We ran r2SCAN+rVV10 on Ga4BiSb3 [P-43m] (wavelength: 231, thickness: 10) and found that its R at 231 nm is 61 %, its −Re(ε)/Im(ε) at a wavelength of 231 nm is 0.80, its color coordinate L* is 71, its a* is 2, its b* is 3 and its C* (CIE L*C*h) is 3.
When orthorhombic Ti2Sn3O10 [Cmm2] is calculated with HSE06 with independent particles, at long wavelengths, the zero-frequency IPA birefringence from the HSE06 band structure is 0.128 and the n(0) (HSE06, IPA) is 2.07.
When orthorhombic Mg2InPN4 [Pmn21] is calculated with DD-r2SCANH with spin-orbit coupling, the theoretical bandgap energy is 3.94 eV.
We ran Boltzmann equation in the hybrid HSE06 on orthorhombic Li2VF4 [Imma] (temperature: 300) (remark: without scattering by spins) and found that its direction-averaged lattice thermal conductivity κ_lat at 300 K from the HSE06 phonon BTE is 4.33 W/mK, its smallest eigenvalue of κ_lat (HSE06, phonon BTE, T = 300 K) is 3.52 W/mK and its κL anisotropy (max/min) at 300 K from the HSE06 phonon BTE is 1.56.
We ran Boltzmann equation in r2SCAN, with Sr's mass set to 40.1 on triclinic Sr3Al3N5 [P-1] (temperature: 300, mass of: Sr, mass: 40.1) and found that its relative coherence contribution to the lattice thermal conductivity at 300 K (BTE, r2SCAN, one element's mass changed) is 7.00 %, its r2SCAN BTE 4ph share of heat-carrying phonon scattering at T = 300 K with mass substitution on one element is 6.0 %, its phonon MFP at 50% κL accumulation at 300 K from the r2SCAN BTE with the atomic mass of one element modified is 76.7 nm, its κph,a (300 K, r2SCAN BTE, modified mass for one atomic species) is 7.75 W/mK, its b-axis lattice thermal conductivity at 300 K (BTE, r2SCAN) with the atomic mass of one element changed is 6.71 W/mK and its c-axis lattice thermal conductivity at 300 K from the Boltzmann transport equation in r2SCAN with the atomic mass of one element altered is 8.14 W/mK.
We ran PBE0 on monoclinic Na2Er(CO3)(PO4) [P21/m] and found that its volume is 13.8 A^3/atom.
We ran r2SCAN meta-GGA on ZnGa5O8 [F-43m] and found that its ΔR between polarizations at 633 nm is 0 points and its redness minus yellowness (a* − b*) is 35.7.
We ran r2SCAN, from the Fermi surface on Ca3Pt4Zn7 [C2/m] and found that its average Drude plasma frequency is 3.95 eV.